First-principles data

Formula & System & Functional & Remark & Result \\
\hline
a-SiO$_{2}$ with an OH site density of 4.1 sites/nm² & reaction O-[C10H23Si]* + Ru(EtCp)2 → O-Ru(EtCp)* + [C10H23Si]EtCp (Ru(EtCp)2 = bis(ethylcyclopentadienyl)ruthenium) at a full inhibitor layer of (dimethylamino)dimethyl(octyl)silane (bound by SiMe2(nOct)(NMe2) + H* → SiC10H23* + C2H7N; 2.8 per nm²), less one molecule per cell,, 1.45 nm² periodic slab, gas held at 10 Pa & transition-state theory on HSE06-D3(BJ)//r2SCAN+rVV10 & not checked against measurements; from a constrained structure, not a true saddle; one patch of a glass that a learned potential made; the reference layer relaxed to a lower form; the slab has a lower form; with estimated vibrations & log10 of the first-order rate constant for reaction of the adsorbed species, in s⁻¹, at 250 °C -45.5 \\
a-HfO$_{2}$ with an OH site density of 6.7 sites/nm² & reaction O-[C3H9Si]* + InMe3 → O-InMe2* + [C3H9Si]Me (InMe3 = trimethylindium) at a full inhibitor layer of (dimethylamino)trimethylsilane (bound by SiMe3(NMe2) + H* → SiC3H9* + C2H7N; 2.5 per nm²), 1.19 nm² periodic slab, gas held at 10 Pa & transition-state theory on ωB97M-V//r2SCAN+rVV10 & not checked against measurements; from a constrained structure, not a true saddle; one patch of a glass that a learned potential made; with estimated vibrations & log10 of the first-order rate constant for reaction of the adsorbed species, in s⁻¹, at 250 °C -4.0 \\
bare ruthenium(0001) & reaction HfCp2Me2 → C12H15Hf* + H* (by C-H scission; HfCp2Me2 = bis(cyclopentadienyl)dimethylhafnium) at a full inhibitor layer of acetylacetone (enol) (bound by Hacac → C5H7O2* + ½ H2; 2.5 per nm²), 1.57 nm² periodic slab, gas held at 10 Pa & transition-state theory on rev-vdW-DF2//r2SCAN+rVV10 & not checked against measurements; the inhibitors move aside, over an unknown barrier; with estimated vibrations & log10 of the first-order rate constant for reaction of the adsorbed species, in s⁻¹, at 250 °C -2.6 \\
bare tungsten(110) & reaction SiH3(NiPr2) → SiH3* + NiPr2* (SiH3(NiPr2) = (diisopropylamino)silane) at a full inhibitor layer of aniline (bound by aniline → C6H6N* + ½ H2; 2.7 per nm²), 1.48 nm² periodic slab, gas held at 10 Pa & transition-state theory on optB88-vdW//r2SCAN+rVV10 & not checked against measurements; from a constrained structure, not a true saddle; the inhibitors move aside, over an unknown barrier; with estimated vibrations & log10 of the first-order rate constant for reaction of the adsorbed species, in s⁻¹, at 250 °C -18.4 \\
bare copper(111) & reaction [C6H13S]* + Ru(tmm)(CO)3 → [C6H13S]Ru(tmm)(CO)2* + CO (Ru(tmm)(CO)3 = tricarbonyl(trimethylenemethane)ruthenium) at a full inhibitor layer of hexanethiol (bound by HexSH → C6H13S* + ½ H2; 6.1 per nm²), less one molecule per cell,, 1.48 nm² periodic slab, gas held at 10 Pa & transition-state theory on rev-vdW-DF2//r2SCAN+rVV10 & not checked against measurements; a structure isn't fully relaxed; from a constrained structure, not a true saddle; with estimated vibrations & log10 of the first-order rate constant for reaction of the adsorbed species, in s⁻¹, at 250 °C -21.7; base-10 logarithm of the reactive sticking coefficient, 250 °C -35.6 \\
bare TiN(100) & reaction Mo(cht)(CO)3 → C10H7MoO3* + H* (by C-H scission, on the surface's metal atoms; Mo(cht)(CO)3 = tricarbonyl(cycloheptatriene)molybdenum) at a full inhibitor layer of ethanol (bound by EtOH → C2H5O* + ½ H2; 6.7 per nm²), 1.78 nm² cell, gas at 10 Pa & transition-state theory on rev-vdW-DF2//r2SCAN+rVV10 & not checked against measurements; from a constrained structure, not a true saddle; its electronic state is in doubt; other bonds change too; with estimated vibrations & log10 of the first-order rate constant for reaction of the adsorbed species, in s⁻¹, at 250 °C -20.4 \\